Crystal; Space group; System; Functional; Electronic density of states near the Fermi level (within about 0.4 eV) [states/eV per atom]
cubic Al2 Cu1 Ni1; Fm-3m, cubic; -; PBEsol; 0.241
cubic Cu4 Nb1 Pd1; F-43m, cubic; neutral Cu-on-Nb antisite defect, supercell of 24 atoms; OFR2; 0.499